Simulation summary

| crystal | symmetry | system | method | remark | isotropic ²⁰⁷Pb hyperfine coupling a [MHz] | b for ²⁰⁷Pb (A∥ = a + 2b) [MHz] |
|---|---|---|---|---|---|---|
| wurtzite ZnO | P63mc | Pb on Zn's site, charge +1, spin 1/2, about C3v symmetry, nucleus: Pb with 4 O at 2.17 to 2.19 Å, part of the defect and with the most spin | PBEsol on HSE06 geometries | the isotropic part lacks core polarization | 20122 | 0.96 |